Computed values

rev-vdW-DF2 run on Sc2Nb2SnGe (space group Imma) (remark: doubtful: it includes the strain energy of another functional's geometry) finished: mixing energy relative to ScNbGe and ScNbSn in the P4/nmm structure = 23.69 meV per atom